With DD-PBE0 on HSE06 geometries, we obtain for Hf-site W next to interstitial H in ordered Hf₀.₅Zr₀.₅O₂ (Pc) (polar orthorhombic phase, Hf and Zr in alternate (001) planes, charge -1, spin 1, about C1 symmetry, nucleus: Hf with 7 O at 2.04 to 2.28 Å, 3.34 Å from the atom with the most spin) (remark: hardly checked against measurements for such a metal; the isotropic part lacks core polarization) an A_iso(¹⁷⁷Hf) of 4.50 MHz and a dipolar ¹⁷⁷Hf hyperfine coupling constant T (A∥ = a_iso + 2T) of 0.29 MHz.
With r²SCAN+rVV10, we obtain for GaN:Ca,Sn (8.33 and 8.33 cat%, respectively), layered hexagonal structure with the layers fixed flat (unstressed, disorder represented by a single Ga₄₀Ca₄Sn₄N₄₈ quasirandom cell) (remark: not checked against measurements) an a lattice parameter of 3.397 Å and a c-axis lattice constant of 4.682 Å.
Calculations on the band of the Hf-O stretch of OH bonded to Hf (mixed with the bend of OH bonded to Hf; one mode per cell) at the reacting site after the step Hf-O-H* + SiMe3(NMe2) → Hf-O-SiMe3* + HNMe2 (earlier: HfCl4 binds at O-H and loses Cl as HCl, then H2O replaces the grafted group's Cl with OH, releasing HCl (three times)) on α-cristobalite SiO₂(101) slab bearing 4.9 single silanols (≡Si-OH) per square nanometer of surface (1.6 nm² supercell) with rev-vdW-DF2 (remark: such values missed their lab check in r2SCAN+rVV10; another conformer than in r2SCAN+rVV10; the product may have lower forms) yield a harmonic vibrational wavenumber ν̃ of 607 cm-1.
Calculations on a single Nb atom adsorbed on Fe(100) with RPBE (remark: functionals disagree on its spin) yield an energy change on exchange with a surface atom of -0.521 eV.
Calculations on an O atom (bonded to 2 In, 1 Ga and 1 Zn; 3.56 Å from the defect) at an O vacancy (charge 0; the missing O was bonded to 3 Ga; nearest metals Ga at 1.5 Å, Ga at 1.7 Å, Ga at 2.5 Å, Ga at 3.3 Å and Ga at 3.5 Å) in amorphous mixed oxide of indium, gallium and zinc in the atomic proportions 1:4:1 with r2SCAN meta-GGA (remark: not checked against measurements; a learned potential made the glass; with the core hole its sign may differ) yield an O 1s BE shift (initial state only) vs. mean O BE of the defect-free film of 0.29 eV and an initial-state O 1s core-level shift (CLS) from the same atom's binding energy in the pristine structure of -0.01 eV.
Calculations on an O atom (bonded to 2 In and 2 Ga; 3.68 Å from the defect) at an O vacancy (charge 0; the missing O was bonded to 4 In; nearest metals In at 1.7 Å, In at 2.2 Å, In at 2.4 Å, In at 2.8 Å and In at 3.3 Å) in amorphous In-Ga mixed oxide with a molar In-to-Ga ratio of 3:1 with r2SCAN meta-GGA (remark: such values missed their lab check; a learned potential made the glass; it may ionize in a larger cell) yield a nuclear quadrupole coupling constant C_Q of ¹⁷O of -2.44 MHz and an asymmetry parameter η of the electric field gradient tensor of 0.16.
With r²SCAN-D4//ωB97X-D3(BJ), we obtain for the gas-phase dissociation Pd(OH)(Me-amd) → Pd(Me-amd) + OH (Me-amd: N,N'-dimethylacetamidinato) (remark: not checked against measurements) a BDE at 0 K of 3.18 eV.
With r2SCAN meta-GGA, we obtain for F at the Σ17 (530)[001] symmetric tilt boundary in bcc W (most stable solute configuration, Γ = 1/0.88 atoms/nm²) a shortest F-W distance from the solute of 2.20 Å, a Bader charge of the F solute of -0.81 e and a Voronoi volume V_V of solute F of 15.6 Å^3.
With r2SCAN meta-GGA, we obtain for Pt_Si near the SiO₂/Si(001) interface (3.6 angstroms inside the silicon from interface 1) (remark: one site in one model; shallow levels aren't counted) an energetically favored charge state with E_F at the VBM of silicon of 0.00 e and a stable charge state at the Si CBM of -1 e.
With ωB97M-V/SMD//B3LYP-D4, we obtain for the aqueous cleavage of the Al-O bond of Al(OH)2(H2O)-OSi(OH)3 (a cluster model of a silicate of Al) by OH⁻ (3 further explicit waters, etchant at 1 mol/L, hydrolysis) (remark: this method missed its lab check; the change with temperature is unreliable; the metal has fewer neighbors than in many solids, so may react far more easily than its film; the metal may hold too few waters; ωB97M-V's barriers on metals are below measured ones; forms with a further bridge, which can be much lower, were left out) a Gibbs energy of activation at 80 °C taken as the largest increase from the reactants or any preceding minimum of 52.9 kJ/mol and a log10 of the Eyring rate constant per bond (s⁻¹) at 80 °C and 1 M etchant of 5.0.
With ωB97M-V//PBE0-D3(BJ), we obtain for the gas-phase reaction [In(NMe2)3]2 → 2 In(NMe2)3 (remark: not checked against measurements) a G(products) − G(reactants) at 700 K and 1 bar of 61 kJ/mol.
Calculations on interstitial Cl in WC (tungsten monocarbide) (P-6m2) (Cl on the C site with the host atom pushed off it, p(Cl₂) = 1 bar, assuming no compound formation) with PBEsol on rescaled r²SCAN geometries (remark: not checked against measurements; the small cell strains the interstitial, raising its energy) yield a log₁₀ c_eq (dissolved Cl atoms per host atom, T = 100 °C) of -115.7, a log₁₀ c_eq (dissolved Cl atoms per host atom, T = 400 °C) of -66.2 and a log₁₀ c_eq (dissolved Cl atoms per host atom, T = 800 °C) of -43.2.
With RPBE on r²SCAN geometries, we obtain for K diffusion by exchange with a vacancy in Pd₂Si (dipalladium silicide) (P-62m) (substitutional on the Pd site, paired with a Pd vacancy, chemical potentials limited by the elemental phases or spontaneous vacancy formation, competing compounds neglected) (remark: the same calculation in r2SCAN missed its lab check; diffusion in real samples may be far faster) an activation energy of diffusion with equilibrium vacancies, Pd-rich of 2.13 eV and an activation energy of diffusion with equilibrium vacancies, Si-rich of 1.13 eV.
Calculations on the band of the umbrella of SiH3 bonded to O (mixed with the antisymmetric deformation of SiH3 bonded to O; one mode per cell) at the reacting site before the step O-SiH3* + H2O → O-SiH2(OH)* + H2 (earlier: SiH3(NiPr2) binds at O-H and loses NiPr2 as HNiPr2) on a-InGaZnO₄ terminated by OH at an areal density of 6.9 nm⁻² (1.2 nm² supercell) with DFT (PBEsol) (remark: such values missed their lab check in r2SCAN+rVV10; one small patch, and a learned potential made the glass) yield a harmonic vibrational wavenumber ν̃ of 927 cm-1.
With LDA on r²SCAN+rVV10 geometries, we obtain for a short-circuited RuO₂(100)/Hf₀.₅Zr₀.₅O₂(001)/RuO₂(100) capacitor with a polar Pca2_1 film and O-terminated electrodes (8 cation planes thick, ordered alloy, rutile RuO2 strained to fit the film, abrupt single-domain model, polarization counted from cubic fluorite, with 1 O added for each outermost cation at its top interface, polarized toward the top interface) (remark: the same calculation in HSE06 missed its lab check; carriers spilled into the film in r2SCAN+rVV10, so barriers and fields reflect a pinned band edge, not the interface) an electron Schottky barrier height with polarization pointing away from the interface of 3.10 eV, a Φ_n (P pointing toward the interface) of 4.52 eV, a depth of the valence-band maximum below the electrode Fermi level (P away from the interface) of 0.95 eV and a p-type SBH (polarization into the interface) of -0.47 eV.
With PBE0-D3(BJ)/SMD//B3LYP-D4, we obtain for the aqueous oxidation of the Si-H bond of Si(SiH3)2(OH)-H (a cluster model of silicon) by H2O2 with F⁻ (3 further explicit waters, etchant at 1 mol/L, its parts already together, multistep oxidation) (remark: this method missed its lab check) a Gibbs energy of activation at 25 °C taken as the largest increase from the reactants or any preceding minimum of 79.1 kJ/mol and a log10 of the reaction rate per bond in 1/s from the Eyring equation at 25 °C with the preassociated etchant complex at 1 M of -1.1.